Calculated properties

SevenNet-0 (machine-learned potential) gives ordered Cd$_{0.8}$Mg$_{0.2}$S$_{0.6}$Te$_{0.2}$Se$_{0.2}$ (space group Cm) a bulk modulus B of 45 GPa. PET-OMat-S+D3(BJ) (machine-learned potential) predicts that HgZn$_{2}$S$_{3}$ (space group P3m1) has a bulk modulus B of 68 GPa. DFT-PBEsol gives InAl$_{5}$P$_{2}$Sb$_{4}$ (space group Cm) a bulk modulus B of 59 GPa. PET-MAD-S 1.6 (machine-learned potential) predicts that FrNa$_{2}$Li$_{2}$CuP$_{2}$ (space group C2/m) has a bulk modulus B of 22 GPa.